Calculated properties

## Zr<sub>2</sub>Mo<sub>2</sub>C<sub>3</sub>(201) surface (C2/m, No. 12)
r2SCAN results
surface energy: 2.30 J/m2

## Cr<sub>5</sub>B<sub>3</sub>(101) surface (I4/mcm, No. 140), spin-paired calculation
r2SCAN results
surface energy: 3.80 J/m2

## Li<sub>3</sub>Sb(OH)<sub>6</sub>Cl<sub>2</sub>(11-20) surface (R-3m, No. 166)
r2SCAN results
surface energy: 0.35 J/m2

## CaFe<sub>2</sub>Al<sub>8</sub>Si<sub>2</sub>(001) surface (Cmcm, No. 63), spin-paired calculation
r2SCAN results
surface energy: 1.22 J/m2

## PrPt(001) surface (Pnma, No. 62)
r2SCAN results
surface energy: 1.08 J/m2

## Be19Sn3Ge20P38 (P2), (11-1) surface
r2SCAN results
remark: may be polar
surface energy: 1.09 J/m2

## Ta<sub>5</sub>CN<sub>4</sub>(10-12) surface (P-6m2, No. 187)
r2SCAN results
surface energy: 2.98 J/m2

## MgAl<sub>4</sub>As<sub>4</sub>Te(010) surface (Cmc2<sub>1</sub>, No. 36)
r2SCAN+rVV10 results
surface energy: 0.65 J/m2

## CaMg<sub>2</sub>N<sub>2</sub>(01-11) surface (P-3m1, No. 164)
r2SCAN results
surface energy: 1.04 J/m2

## SiB<sub>5</sub>CP<sub>5</sub>(10-11) surface (P3m1, No. 156)
r2SCAN+rVV10 results
remark: may be polar
surface energy: 2.45 J/m2

## Ti<sub>6</sub>InGa(0001) surface (P-6m2, No. 187)
r2SCAN results
surface energy: 1.67 J/m2

## Al<sub>2</sub>Si<sub>2</sub>O<sub>7</sub>(10-10) surface (P-31m, No. 162)
r2SCAN results
surface energy: 1.39 J/m2

## Rb<sub>32</sub>AcTi<sub>7</sub>O<sub>31</sub>F(010) surface (P1, No. 1)
r2SCAN results
surface energy: 0.43 J/m2

## Hf<sub>4</sub>GaGe(312) surface (I422, No. 97)
r2SCAN results
surface energy: 2.11 J/m2

## BeZnGe2As4 (P-42c), (113) surface
r2SCAN results
surface energy: 0.91 J/m2

## Ni<sub>3</sub>Ga<sub>3</sub>Ge<sub>2</sub>(0001) surface (R3m, No. 160), spin-paired calculation
r2SCAN results
surface energy: 1.19 J/m2

## La<sub>6</sub>Ga<sub>2</sub>Ge(11-20) surface (P-62m, No. 189)
r2SCAN results
surface energy: 0.85 J/m2

## Ca6Sc15Th2HfO32 (Pm), (100) surface
r2SCAN results
surface energy: 1.17 J/m2

## Fe8Ga (C2/m), (10-1) surface
r2SCAN results
surface energy: 2.41 J/m2

## TaSe<sub>3</sub>(001) surface (P2<sub>1</sub>/m, No. 11)
r2SCAN+D4 results
surface energy: 0.22 J/m2

## NaBaHfSbO<sub>6</sub>(211) surface (F-43m, No. 216)
r2SCAN results
surface energy: 1.54 J/m2

## Sr7V4O17 (R-3m), (11-20) surface
r2SCAN+rVV10 results
surface energy: 0.75 J/m2

## Y<sub>6</sub>Ni<sub>23</sub>(0001) surface (R3m, No. 160)
r2SCAN results
surface energy: 1.63 J/m2

## Cu<sub>2</sub>HgSiO<sub>4</sub>(021) surface (Pmn2<sub>1</sub>, No. 31)
r2SCAN results
remark: perhaps lowered by a distortion
surface energy: 0.41 J/m2

## FeCoBe<sub>2</sub>(001) surface (I4/mmm, No. 139)
r2SCAN results
surface energy: 2.37 J/m2

## Ni<sub>3</sub>CoTe<sub>8</sub>(10-11) surface (R-3m, No. 166), spin-paired calculation
r2SCAN results
surface energy: 0.46 J/m2

## CsCdIn<sub>2</sub>As<sub>3</sub>(112) surface (P4<sub>2</sub>/mmc, No. 131)
r2SCAN results
surface energy: 0.32 J/m2

## ZnBe<sub>3</sub>Se<sub>4</sub>(110) surface (I-42m, No. 121)
r2SCAN+rVV10 results
surface energy: 0.66 J/m2

## Y2Zn6Th2O6S7 (P-4m2), (001) surface
r2SCAN results
remark: may be polar
surface energy: 2.36 J/m2

## Zn<sub>4</sub>Te<sub>3</sub>Se(210) surface (P-43m, No. 215)
r2SCAN+rVV10 results
surface energy: 0.70 J/m2

## Ta<sub>2</sub>CdC(0001) surface (R-3m, No. 166)
PBEsol results
surface energy: 0.63 J/m2

## TlTiSbO<sub>6</sub>(11-22) surface (P312, No. 149)
r2SCAN results
surface energy: 1.05 J/m2